Computed values

| Compound | Symmetry | Case | Method | Work function [eV] |
|---|---|---|---|---|
| Y3Au5(10-10) surface | P-62m | d_slab = 18.9 Å | HSE | 3.38 |